Calculations on Sc4SiS2 [Cmcm] with r²SCAN yield a density of 3.35 g/cm³, an energy above competing phases of 35 meV/atom, a cohesive energy of 5.30 eV/atom and a states at Fermi level of 0.66 per eV per atom.
With r2SCAN, from the Fermi surface, we obtain for Sc2BiTe [Pbcm] a mean plasma frequency of 2.91 eV.
Calculations on In3Se2S2 [C2/m] with phonons alone in r2SCAN, at 300 K yield a mean free path of electrons at 300 K in r2SCAN, with any correction for spin-orbit coupling of 4.3 nm and a phonon-limited resistivity at 300 K of 83.66 μΩ cm.
Calculations on BaMn2O4 [Pbcn] with r²SCAN yield an energy of formation of -2.44 eV/atom.